crystal & system & method & remark & work function [eV] \\
\hline
GaCBr & sheet, two layers, parallel, Br over Ga & PBE+D3(BJ) & - & 5.49 \\
TaS2 (tantalum disulphide) & sheet, two layers, turned 180°, S over Ta & DFT-LDA & - & 6.20 \\
CoCl2 (cobaltous chloride) & sheet, two layers, parallel, Cl over Cl & DFT-LDA & - & 6.23 \\
NbS2 & sheet & DFT-LDA & - & 6.27 \\
VSSe & sheet, two layers, parallel, Se over V & PBE+D3(BJ) & doubtful & 5.49 \\
C (carbon) & sheet, two layers, parallel, C over a hollow & DFT-LDA & doubtful & 4.67 \\
CrSe2 (chromium diselenide) & sheet, two layers, turned 180°, Se over Cr & r²SCAN+rVV10 & - & 6.06 \\
SnSTe & sheet, two layers, parallel, Te over Te & optB86b-vdW & doubtful & 5.66 \\
ScSbSe2Te & sheet, two layers, turned 180°, Te over Se & LDA+SOC & doubtful & 4.25 \\
CrPI & sheet, two layers, parallel, P over a hollow & rSCAN & doubtful & 4.76 \\
BeSiCS & sheet, two layers, parallel, S over S & PBE+D3 & doubtful & 4.89 \\
Ta2SiS2 & sheet, two layers, parallel, S over Si & DFT-LDA & - & 5.35 \\
HfSTe & sheet, two layers, turned 180°, Te over Te & optB86b-vdW & - & 4.94 \\
NbNBr & sheet, two layers, turned 180°, Br over N & PBE+D3(BJ) & doubtful & 4.70 \\
Zn2AsBr & sheet, two layers, turned 180°, Br over Br & PBE+D3(BJ) & doubtful & 4.19 \\
HfSeTe & sheet, two layers, parallel, Te over Te & GGA-PBE & doubtful & 4.86 \\
ZrSeTe & sheet & DFT-LDA & - & 5.17 \\
InBiPBr & sheet & DFT-LDA & doubtful & 5.33 \\
In2GaSe4 & sheet & DFT-LDA & doubtful & 4.48 \\
TaSTe & sheet, two layers, parallel, S over S & r²SCAN & doubtful & 4.23 \\
Al2PbGeI2 & sheet & DFT-LDA & doubtful & 4.16 \\
NiSO & sheet, two layers, turned 180°, O over O & rev-vdW-DF2 & doubtful & 5.39 \\
NbSSe & sheet, two layers, parallel, Se over S & PBE+D3(BJ) & doubtful & 5.87 \\